First-principles data

| compound | theory | remark | result |
|---|---|---|---|
| RhIn on β-Ga2O3(001) | DFT (r2SCAN) | - | interfacial energy γ 1.25 J/m2 |
| Pr(0001)/Mo5Si3(110) | r2SCAN+rVV10 | - | work of separation W_sep 3.20 J/m2; shortest film–substrate distance 2.90 Å; ΔΦ (Pr relative to Mo5Si3) -1.20 eV |
| Co2MnSi(110)/cubic GaN(110) | r2SCAN+rVV10 | this method failed a lab check: work of separation | work of separation W_sep 2.11 J/m2 |
| rock-salt NbN(100)/CuAlTe2(001) | r2SCAN+rVV10 | this method failed a lab check: work of separation | work of separation W_sep 0.50 J/m2 |
| Sn(100) on Sr-ended SrZrO3(101) (orthorhombic perovskite structure) | r2SCAN+rVV10 with HSE06 band edges | - | n-type Schottky barrier 1.53 eV |
| film of La5Si3 on Si(001), with N segregation | r2SCAN with HSE06 band edges | this method failed its lab check | n-type Schottky barrier 0.32 eV; p-type Schottky barrier 0.80 eV |
| P63/mmc C(0001) on Fm-3m YSb(100) | r2SCAN+rVV10 | - | work of separation W_sep 0.32 J/m2; shortest film–substrate distance 3.82 Å; ΔΦ (C relative to YSb) 0.14 eV |
| Ca2Y2O5/4H-SiC stack | r2SCAN with hybrid band edges | a learned potential made the glass | hole tunneling barrier 2.328 eV |
| film of V6Si5(010) on NaCl(100) | r2SCAN+rVV10 with HSE06 band edges | this method failed a lab check: a barrier's change between two metals on one substrate | n-type Schottky barrier 2.11 eV; p-type Schottky barrier 4.57 eV |
| R-3c LaAlO3(0001) on Cmc21 Si2N2O(110) | r2SCAN+rVV10 | - | work of separation W_sep 2.15 J/m2; shortest film–substrate distance 1.67 Å; interface dipole potential step ΔV -2.73 eV |
| I-42d AgInS2(101) on I-42d ZnSnP2(101), fit 2 | r2SCAN+rVV10 | this method missed its lab check | valence band discontinuity ΔEv (positive if higher in AgInS2) -0.13 eV; conduction band discontinuity ΔEc (positive if higher in AgInS2) -0.62 eV |
| I41/a HfGeO4(001) on I4/mmm Ba2ZrS4(001) | r2SCAN+rVV10 | - | work of separation W_sep 0.91 J/m2; shortest film–substrate distance 2.71 Å; interface dipole potential step ΔV 1.53 eV |
| film of Pt(111) on hexagonal BN(0001) | r2SCAN+rVV10 with HSE06 band edges | this method failed a lab check: a barrier's change between two metals on one substrate | n-type Schottky barrier 3.75 eV; p-type Schottky barrier 1.77 eV |
| LaNi2(100)/SrPd2(100) | r2SCAN+rVV10 | - | work of separation W_sep 2.41 J/m2; shortest film–substrate distance 2.63 Å; ΔΦ (LaNi2 relative to SrPd2) -1.30 eV |
| Fm-3m CoSi2(110) on Fm-3m MnSe(100) | r2SCAN+rVV10 | - | shortest film–substrate distance 2.50 Å; interface dipole potential step ΔV 0.85 eV |
| Ta(110) deposited on polar orthorhombic hafnia-type ZrO2(110) | r2SCAN+rVV10 | this method failed a lab check: a work of adhesion's change between two substrates | work of separation W_sep 2.37 J/m2; work of adhesion (limited to the metal's work of cohesion) 2.37 J/m2; wetting angle 100 deg |
| Sb2S3(100)/ZnIn2Se4(100) | r2SCAN+rVV10 | - | work of separation W_sep 0.14 J/m2; shortest film–substrate distance 3.30 Å; interface dipole potential step ΔV -0.01 eV |
| Ti2N(210)/La2Si2O7(001) | r2SCAN+rVV10 | this method failed a lab check: work of separation | work of separation W_sep 1.60 J/m2 |
| crystalline HfTaN2 on amorphous HfSiO4 with 7 O/nm² between them | r2SCAN with HSE06 band edges | a learned potential made the glass; doubtful | p-type Schottky barrier 4.008 eV |
| CuAlSe2(110)/Si3Ge(112) [diamond structure (110)] | r2SCAN+rVV10 with HSE06 band edges | not checked against measurements | valence band discontinuity ΔEv (positive if higher in CuAlSe2) -1.02 eV; conduction band discontinuity ΔEc (positive if higher in CuAlSe2) 0.46 eV |
| interface between crystalline MoNbN2 and ZrO2, interfacial oxygen 4.5 nm⁻² | DFT (r2SCAN) | a learned potential made the glass | Φm of the separated electrode 6.061 eV |
| trigonal La2O3(01-11)/BaZnOS(011) | r2SCAN+rVV10 with HSE06 band edges | - | valence band discontinuity ΔEv (positive if higher in La2O3) -1.37 eV; conduction band discontinuity ΔEc (positive if higher in La2O3) 0.52 eV |
| WSi2N4/GaTe vdW heterojunction | r2SCAN+rVV10 with HSE06 band edges | - | conduction band discontinuity ΔEc (positive if higher in WSi2N4) 0.540 eV |
| film of LaPt5 on c-BN(001) | DFT (r2SCAN) | - | interfacial energy γ 3.59 J/m2 |